1. RhZn7 [Fm-3m], neutral C interstitial, 32-atom cell, Zn-rich: OFR2 (remark: doubtful: it includes the strain energy of another functional's geometry) formation energy 2.75 eV
2. (001) monoclinic MoSi2O6 surface [#15], d_slab = 9.7 Å: SCAN+rVV10 theoretical smallest direct gap 0.839 eV
3. (001) orthorhombic MgZr3 surface [#59], d_slab = 11.0 Å: WC theoretical band gap 0.00 eV
4. tetragonal Sr4RuFe3O12 [#123], neutral B_i, simulation box of 40 atoms: DFT-r2SCAN largest shift of a host atom 0.472 Å